Computed values

Within DFT (r2SCAN), Ce4NiSb4 [P-43m, #215] is found to have a modulus of rigidity of 34 GPa and an elastic modulus of 86 GPa.
Within r²SCAN+rVV10, the (21-31) surface of CdZn2Sn3N6 [P31m] (remark: may be polar) is found to have an E_surf of 1.52 J/m².
KSc21Te32 [P2/m] was studied in r²SCAN+rVV10, where its modulus of rigidity equals 14 GPa and its elastic modulus equals 35 GPa.
Within r²SCAN+U, AlV4O8 [R3m, #160] is found to have a maximum local moment m_max of 1.43 μ_B, a saturation magnetization of 0.00 T and a magnetic energy difference ΔE = E_other − E_FM (lowest-energy other order) of -10 meV per magnetic atom.
YCd2Sc3Te8 [R-3m, #166] was studied in r²SCAN+rVV10, where its density equals 5.37 g/cm^3 and its cohesive energy of the solid equals 4.04 eV per atom.
Within r²SCANh, TlCuMg23Cd7S32 [Cm, #8] is found to have a calculated band gap with SOC of 1.68 eV, a density of 2.96 g/cm^3 and a decomposition energy ΔE_d (compound minus competing phases) of 33 meV per atom.
Within DFT (r2SCAN), H at an interstitial site in YMg5Ge [I4/mmm, #139] is found to have a binding energy E_b of one inserted H atom of 0.54 eV, a relaxation volume Ω_rel of an interstitial hydrogen atom of -0.6 Å3 and a change in total cell magnetisation on addition of one hydrogen atom of 0.00 μ_B.
MgGa2Se4 [R-3m, #166] was studied in the study of doping limits (r²SCAN+rVV10, against HSE06's band edges), where its E_F − E_V at the p-type doping limit equals 0.23 eV and its n-type pinning energy below the CBM equals 0.03 eV.
Pr3NiCl3 [I4132] was studied in hybrid DFT (HSE06) (remark: 4f levels left out), where its calculated electronic band gap equals 0.00 eV.
Within hybrid DFT (HSE06), MgBeSn2P4 [I-4] is found to have a calculated lowest direct bandgap of 1.94 eV.
The (131) surface of LaCoGe2 [Cmcm] was studied in DFT (r2SCAN), where its E_surf equals 1.08 J/m².
NaYS2 [R-3m, #166] was studied in DFT (r2SCAN), where its density equals 3.23 g/cm^3 and its cohesive energy of the solid equals 4.92 eV per atom.
Within DFT (r2SCAN), Zr2SnIrTe2 [P-4m2] is found to have a density of 9.13 g/cm^3, a cohesive energy of the solid of 5.12 eV per atom and a total DOS at the Fermi energy of 0.332 per eV per atom.
CsAl3Sb2Te2 [R3m, #160] was studied in HSE06+D3, where its total magnetic moment per atom equals 0.00 μB per atom.
Within DFT (r2SCAN), a LuSc2WRu4(421) slab [P4/mmm, #123] is found to have an E_vac − E_F of 3.58 eV.
Within DFT (r2SCAN), Sr3Al2N4 [Pnna, #52] is found to have a volume per atom of 15.7 Å3/atom.
Within DFT (r2SCAN), LiLa2NbO6 [P21/c, #14] is found to have a bulk modulus K of 103 GPa.
UMg15Hf15VB64 [P6/mmm, #191] was studied in DFT-PBEsol, where its calculated electronic band gap equals 0.00 eV.
Within DFT (r2SCAN), Cr2Zr2TiO12 [Pbcn, #60] (remark: without LO-TO splitting) is found to have a top zone-centre optical mode of 1048 cm^-1.
a Ni3Te(10-11) slab [P63/mmc, #194] was studied in r²SCAN+rVV10, where its E_surf equals 0.86 J/m².
Cs5LiY6Se12 [P321, #150] was studied in r²SCAN+rVV10, where its modulus of rigidity equals 20 GPa and its elastic modulus equals 49 GPa.
A (010) slab of SnO(SO4) [Pnma, #62] was studied in DFT (r2SCAN), where its E_surf equals 0.54 J/m².
Within DFT (r2SCAN), IrAlGe [F-43m] is found to have a heat of formation of -0.51 eV per atom.
VFeCuB6 [P63/mmc, #194] was studied in DFT (r2SCAN), where its calculated electronic band gap equals 0.00 eV.
MgMoS4 [P-42m, #111] was studied in vdW-DF3-opt2, where its heat of formation equals -0.64 eV per atom.
H at an interstitial site in AgCu2TaTe2S2 [Cmm2, #35] was studied in r²SCAN, against HSE06's band edges, where its donor ionization energy equals 1.20 eV, its energy of the defect's acceptor level (E_VBM = 0) equals 0.97 eV, its min(E_T − E_V, E_C − E_T) for the deepest defect level equals 0.90 eV and its formation energy of interstitial H⁺ with the Fermi level at the valence band maximum equals 1.32 eV.
The (01-12) surface of NaY2Al7C7 [P-3m1] was studied in DFT (r2SCAN), where its E_surf equals 1.77 J/m².
NaTa7Nb2C9 [P1] was studied in DFT (r2SCAN), where its volume per atom equals 11.8 Å3/atom.
Within r²SCAN+rVV10, La27BiAs26 [Pm-3m, #221] is found to have a volume per atom of 26.1 Å3/atom.
Zn7Be24GeTe32 [Cm, #8] was studied in r²SCANh, where its calculated electronic band gap equals 1.73 eV.
ThAgAsO [R-3m, #166] was studied in DFT (r2SCAN), where its total magnetic moment per atom equals 0.00 μB per atom.
a Eu3Ni7B2(0001) slab [R-3m, #166] was studied in RPBE, where its RPBE-calculated carbon adsorption energy ΔE_C* equals 2.16 eV.